DFT results

Within r2SCAN+U, CrMoO4 (Cmmm) is found to have a ⟨μ<sub>spin</sub>(Cr)⟩ including induced moments of 3 μB and a ⟨μ<sub>spin</sub>(Mo)⟩ including induced moments of 1 μB.